Simulation summary

KAlH4P4O14 in No. 2, electrons as charge carriers by r2SCAN with spin–orbit coupling -> Seebeck coefficient S at T = 300 K and doping concentration 1e+18 cm⁻³ -410 μV K⁻¹, Seebeck coefficient S at T = 300 K and doping concentration 1e+19 cm⁻³ -219 μV K⁻¹, Seebeck coefficient S at T = 300 K and doping concentration 1e+20 cm⁻³ -71 μV K⁻¹
HgBr2 in No. 164, electrons as charge carriers by HSE06 with spin–orbit coupling -> maximum PF/τ at 300 K 2.1 ×10¹⁰ W/(m K² s), maximum PF/τ at 600 K 5.6 ×10¹⁰ W/(m K² s), maximum PF/τ at 900 K 17 ×10¹⁰ W/(m K² s)
Ca2NiF6 in No. 136 by r2SCAN+U (remark: has imaginary modes) -> wavenumber of the most imaginary phonon mode -16 1/cm, frequency of the highest phonon mode 516 1/cm, highest long-wavelength LO phonon frequency ωLO 516 1/cm
RbLiZn2O3 in No. 136, T/K = 300 by r2SCAN -> 50% thermal conductivity accumulation frequency 50 1/cm, 90% thermal conductivity accumulation frequency 137 1/cm